A neutral copper vacancy defect (4-fold site) in Sr2AgCu3P4 [No. 115] (30-atom cell, chemical potentials of the pure elements) was studied in LDA (remark: doubtful: it includes the strain energy of another functional's geometry), where its energy of formation equals 0.8 eV.
Within PBEsol, a neutral Zn-on-Te antisite (site 3 of 6) in HgZn5Te6 [P3m1] (36-atom cell, from the pure elements) is found to have an energy of formation of 3.3 eV.